- CH3CH(CH3)CH(CH3)CH3 adsorbed on Ru(10-11): optB88-vdW//rev-vdW-DF2 (remark: the same calculation in rev-vdW-DF2 missed its lab check) adsorption energy (negative if bound) -0.89 eV, formation energy (against CH4(g) and H2(g)) 2.28 eV
- F₂ adsorption on Si(100)-2×1 with a single F on each atom of every dimer, non-dissociative adsorption, θ = 0.85 nm⁻²: HSE06-D3//r²SCAN+rVV10 (remark: not checked against measurements; at best metastable, as a reacted form is lower in r2SCAN+rVV10) adsorption energy (negative if bound) -0.03 eV
- WCp2H2 adsorbed on α-cristobalite SiO2(101) with 4.9 single silanols per nm², non-dissociative adsorption, θ = 0.61 nm⁻²: RPBE-D3//r²SCAN+rVV10 (remark: the same calculation in r2SCAN+rVV10 missed its lab check) adsorption energy (negative if bound) -1.07 eV
- RuCp2 adsorbed on bare monoclinic HfO2(001), non-dissociative adsorption, θ = 0.95 nm⁻²: RPA@PBEsol//r²SCAN+rVV10 (remark: not checked against measurements; the surface is metastable, as it has a lower form; a bond of the surface opens) adsorption energy (negative if bound) -1.15 eV
- H2O2 adsorbed on hydroxylated α-Al2O3(0001), with 15.3 bridging OH per nm², coverage 0.73 per nm², intact: rev-vdW-DF2//r²SCAN+rVV10 (remark: not checked against measurements) adsorption energy (negative if bound) -0.76 eV
- Mo(C6H6)2 adsorbed on Mo(110) precovered with 1.7 C6H6 per nm², 1.75 nm² cell: optB88-vdW//rev-vdW-DF2 (remark: the same calculation in rev-vdW-DF2 missed its lab check on clean surfaces) adsorption energy (negative if bound) -1.40 eV, change in adsorption energy from the clean surface (positive if weaker) 0.48 eV